| crystal | system | method | remark | ΔE_seg of the lowest-energy segregation site vs. the most stable bulk Cu site (negative = favourable) [eV] |
|---|---|---|---|---|
| P at the Σ9 (221)[1-10] symmetric tilt grain boundary in fcc Cu | 1.3 solute atoms per nm² | RPBE | the same calculation in r2SCAN missed its lab check | -0.51 |